First-principles data

With ωB97M-V//r2SCAN+rVV10, we obtain for the etch step (*O)3Si(CH3) + HF(g) → (*O)3SiF + CH4(g) (HF replacing CH3) on α-cristobalite SiO2(101) with 4.9 Si-CH3 per nm² (1.63 nm² cell) (remark: r2SCAN+rVV10 missed its lab check on barriers) an E(TS) − E(adsorbed state) of 2.08 eV, an energy of the transition state relative to the isolated reactants of 1.66 eV and an ETS − E_products(ads) of 3.33 eV. With RPBE on r2SCAN geometries, we obtain for the γ-line for a rigid shift of 1/2[1-11] on the (110) plane of CuBe (space group Pm-3m) (remark: not checked against measurements) a γus (normal relaxation only) of 672 mJ/m² and a generalised stacking fault energy at complete slip, with relaxation restricted to the normal direction of 289 mJ/m². With LC-ωPBE-D3(BJ)/SMD//B3LYP-D4, we obtain for the aqueous cleavage of the Ge-O bond of Ge(GeH3)3-OGeH3 (a cluster model of germanium's native oxide) by water (3 further explicit waters, in pure water, direct path with no adduct) (remark: this method missed its lab check; the change with temperature is unreliable) a lg(k/s⁻¹) per bond from Eyring theory in pure H2O at 80 °C of -3.3 and a lg(k/s⁻¹) per bond from Eyring theory in pure H2O at 160 °C of -2.0. With r2SCAN on r2SCAN+rVV10 geometries, we obtain for a surface O atom (bonded to H, Ga and In; level with the adsorbate-free surface's top heavy atom) beside reacted acetic acid (split into C2H3O2 (on In and Zn) and H (on O)) on bare a-InGaZnO4 (coverage 0.86 per nm²) (remark: one small patch, and a learned potential made the glass; other products may be lower) an O Bader charge (ground state) of -1.24 e and a final-state Bader charge of O, including the core-hole charge of -0.80 e.